{"formula": "tetragonal Nb2MoRu", "sg": "P4/mmm, No. 123", "case": "in the unit cell of Nb2MoCo", "xc": "r²SCAN", "remark": "doubtful", "mean Fermi velocity [10⁵ m/s]": 3.878}
{"formula": "tetragonal Ni3Ga", "sg": "I4/mmm, No. 139", "case": "under uniaxial strain of +1.5% in the [110] direction", "xc": "LDA", "mean Fermi velocity [10⁵ m/s]": 1.886}
{"formula": "CeGa", "sg": "Pm-3m", "xc": "PBEsol", "mean Fermi velocity [10⁵ m/s]": 0.991, "largest spin moment on one atom [μB]": 0.450}
{"formula": "ThPb", "sg": "Pm-3m", "xc": "PBEsol+SOC", "remark": "doubtful", "mean Fermi velocity [10⁵ m/s]": 2.599}